| Formula | Symmetry | Theory | Remark | Formation energy referenced to the C2/c phases of AuAlS2 and AuAlSe2 [meV atom⁻¹] |
|---|---|---|---|---|
| Au2Al2Se3S | P1 | hybrid DFT (HSE06) | doubtful: it includes the strain energy of another functional's geometry | 8.003 |